First-principles data

## zinc blende gallium arsenide, Na on the Ga site, charge -1, spin 1/2, about C3v symmetry, nucleus: Ga with 4 As at 2.44 to 2.46 Å, 2.44 Å from the atom with the most spin, mean of 3 alike
PBEsol on HSE06 geometries results
net spin on the atom (in its Voronoi cell): 0.006 electrons

## zinc-blende SiGe (F-43m), Ni on Si's site, an ordered alloy, charge -1, spin 1/2, about Cs symmetry, nucleus: Ge with 1 Ni at 2.29 Å and 3 Si at 2.35 to 2.43 Å, 2.29 Å from the atom with the most spin
r²SCAN on HSE06 geometries results
remark: not the lowest state that a search found; not HSE06's ground state
net spin on the atom (in its Voronoi cell): -0.025 electrons

## alpha-alumina (R-3c), complex formed by Ca on the Al site and an Al-site vacancy, charge -3, spin 1/2, about C1 symmetry, nucleus: Al with 6 O at 1.82 to 1.97 Å, 3.86 Å from the atom with the most spin
HSE06 hybrid DFT results
net spin on the atom (in its Voronoi cell): 0.011 electrons
net s spin on the atom (in its PAW sphere): 0.002 electrons
net p spin on the atom (in its PAW sphere): 0.007 electrons
net d spin on the atom (in its PAW sphere): 0.005 electrons

## cubic Y2O3 (Ia-3), Ge on Y's site next to N on O's site, charge +3, spin 1/2, on the Y site with 6 O at a mean 2.28 Å, about C1 symmetry, nucleus: Y with 6 O at 2.20 to 2.42 Å, 3.27 Å from the atom with the most spin
r²SCAN on HSE06 geometries results
net spin on the atom (in its Voronoi cell): 0.005 electrons

## monoclinic hafnium oxide (P2_1/c), complex formed by Ta on the Hf site and Zr on the Hf site, charge 0, spin 1/2, about C1 symmetry, nucleus: Hf with 7 O at 2.04 to 2.26 Å, 3.29 Å from the atom with the most spin
HSE06 hybrid DFT results
net spin on the atom (in its Voronoi cell): 0.001 electrons

## 4H-silicon carbide, vanadium on the Si site, 4H polytype, charge 0, spin 1/2, on the quasi-cubic site of Si, about Cs symmetry, nucleus: Si with 4 C at 1.87 to 1.90 Å, 3.13 Å from the atom with the most spin, mean of 4 alike
DD-PBE0 on HSE06 geometries results
net spin on the atom (in its Voronoi cell): 0.008 electrons

## 3C-gallium phosphide, complex formed by Cd on the Ga site and H in an interstitial position, charge -1, spin 1/2, about C3v symmetry, nucleus: Ga with 4 P at 2.35 to 2.37 Å and 1 H at 2.57 Å, 2.57 Å from the atom with the most spin, mean of 3 alike
PBEsol on HSE06 geometries results
remark: this charge is never the stable one
net spin on the atom (in its Voronoi cell): 0.041 electrons

## diamond cubic Si (Fd-3m), Pt on Si's site next to Zn on Si's site, charge -1, spin 1/2, about Cs symmetry, nucleus: Si with 4 Si at 2.35 to 2.36 Å, 3.92 Å from the atom with the most spin, mean of 2 alike
HSE06 hybrid DFT results
remark: sensitive to the k-mesh
net spin on the atom (in its Voronoi cell): 0.034 electrons
net s spin on the atom (in its PAW sphere): 0.003 electrons
net p spin on the atom (in its PAW sphere): 0.011 electrons
net d spin on the atom (in its PAW sphere): 0.002 electrons

## ZrSiO4 (I41/amd), Y on Zr's site next to interstitial H, charge -1, spin 1/2, about C1 symmetry, nucleus: Si with 4 O at 1.59 to 1.68 Å, 3.9 Å from the atom with the most spin
DD-PBE0 on HSE06 geometries results
remark: this charge is never the stable one
net spin on the atom (in its Voronoi cell): 0.002 electrons

## HZO (HfZrO4) (Pc), complex formed by W on the Hf site and Y on the Hf site, polar orthorhombic phase, Hf and Zr in alternate (001) planes, charge 0, spin 1/2, about C1 symmetry, nucleus: Y with 7 O at 2.15 to 2.36 Å, part of the defect, 3.8 Å from the atom with the most spin
DD-PBE0 on HSE06 geometries results
net spin on the atom (in its Voronoi cell): 0.002 electrons

## tetragonal rutile tin dioxide, complex formed by In on the Sn site and In on the Sn site, charge 0, spin 1, about Cs symmetry, nucleus: Sn with 6 O at 2.05 to 2.08 Å, 7.4 Å from the atom with the most spin, mean of 2 alike
PBEsol on HSE06 geometries results
remark: not a gapped ground state in this method
net spin on the atom (in its Voronoi cell): -0.001 electrons

## zinc-blende InP (F-43m), In on P's site, charge +2, spin 1, about C3v symmetry, nucleus: In with 3 P at 2.52 to 2.55 Å and 1 In at 2.85 Å, 2.85 Å from the atom with the most spin, mean of 3 alike
HSE06 hybrid DFT results
remark: the ground state is unsure
net spin on the atom (in its Voronoi cell): 0.183 electrons
net s spin on the atom (in its PAW sphere): 0.011 electrons
net p spin on the atom (in its PAW sphere): 0.150 electrons
net d spin on the atom (in its PAW sphere): 0.024 electrons

## alpha-germanium, complex formed by C at a substitutional site and N at a substitutional site, at the measured lattice, charge 0, spin 1/2, about C3v symmetry, nucleus: Ge with 4 Ge at 2.45 Å, 7.51 Å from the atom with the most spin, mean of 3 alike
HSE06 hybrid DFT results
net spin on the atom (in its Voronoi cell): 0.006 electrons
net p spin on the atom (in its PAW sphere): 0.003 electrons

## alpha-quartz silica, complex formed by N on the O site and S on the O site, charge 0, spin 1/2, about C1 symmetry, nucleus: Si with 2 O at 1.61 to 1.62 Å, 1 N at 1.68 Å and 1 S at 2.09 Å, 1.68 Å from the atom with the most spin
PBEsol on HSE06 geometries results
net spin on the atom (in its Voronoi cell): 0.000 electrons

## beta-silicon nitride (P6_3/m), Os on the Si site, charge -1, spin 1/2, about Cs symmetry, nucleus: Si with 4 N at 1.67 to 1.78 Å, 2.71 Å from the atom with the most spin
HSE06 hybrid DFT results
net spin on the atom (in its Voronoi cell): 0.003 electrons
net p spin on the atom (in its PAW sphere): 0.002 electrons

## rutile (titanium dioxide), Re on the Ti site, charge 0, spin 3/2, about D2h symmetry, nucleus: Ti with 6 O at 1.93 to 1.99 Å, 3.57 Å from the atom with the most spin, mean of 4 alike
HSE06 hybrid DFT results
net spin on the atom (in its Voronoi cell): 0.028 electrons
net s spin on the atom (in its PAW sphere): 0.001 electrons
net p spin on the atom (in its PAW sphere): 0.001 electrons
net d spin on the atom (in its PAW sphere): 0.027 electrons

## hexagonal La2O3 (P-3m1), N on O's site next to a vacancy of O, charge 0, spin 1/2, on the O site with 6 La at a mean 2.73 Å and the O site with 4 La at a mean 2.39 Å, about Cs symmetry, nucleus: La with 6 O at 2.30 to 2.74 Å, 5.66 Å from the atom with the most spin
PBEsol on HSE06 geometries results
net spin on the atom (in its Voronoi cell): 0.112 electrons

## monoclinic zirconia, complex formed by Al on the Zr site and H in an interstitial position, charge -1, spin 1/2, about C1 symmetry, nucleus: Zr with 7 O at 2.03 to 2.31 Å, 3.92 Å from the atom with the most spin
r²SCAN on HSE06 geometries results
remark: this charge is never the stable one
net spin on the atom (in its Voronoi cell): 0.036 electrons

## hafnium silicate (HfSiO4) (I4_1/amd), complex formed by F on the O site and Y on the Hf site, charge -1, spin 1/2, about Cs symmetry, nucleus: Si with 3 O at 1.63 to 1.64 Å and 1 F at 1.95 Å, with the most spin
r²SCAN on HSE06 geometries results
remark: this charge is never the stable one
net spin on the atom (in its Voronoi cell): 0.410 electrons

## bixbyite In2O3 (Ia-3), N on O's site next to a vacancy of In, charge +1, spin 1/2, on the In site with 6 O at a mean 2.19 Å, about C1 symmetry, nucleus: In with 5 O at 2.08 to 2.22 Å, 3.43 Å from the atom with the most spin
r²SCAN on HSE06 geometries results
remark: this charge is never the stable one
net spin on the atom (in its Voronoi cell): 0.002 electrons

## wurtzite AlN (P63mc), Y on Al's site next to Zr on Al's site, charge -1, spin 1, about Cs symmetry, nucleus: Zr with 5 N at 2.10 to 2.79 Å, part of the defect and with the most spin
PBEsol on HSE06 geometries results
remark: sensitive to the k-mesh
net spin on the atom (in its Voronoi cell): 0.822 electrons

## Si2N2O (Cmc21), Mn on Si's site, charge 0, spin 3/2, about C1 symmetry, nucleus: Si with 1 O at 1.62 Å and 3 N at 1.72 to 1.73 Å, 3.13 Å from the atom with the most spin
HSE06 hybrid DFT results
net spin on the atom (in its Voronoi cell): 0.010 electrons
net s spin on the atom (in its PAW sphere): 0.003 electrons
net p spin on the atom (in its PAW sphere): 0.005 electrons
net d spin on the atom (in its PAW sphere): 0.002 electrons